Computed values

We ran mBEEF on tetragonal MnRu<sub>2</sub>PtNi<sub>4</sub> (P4/mmm) (constrained to the MnFe<sub>2</sub>PtNi<sub>4</sub> lattice) (remark: doubtful) and found that its net magnetization is 0.13 Bohr magnetons per atom.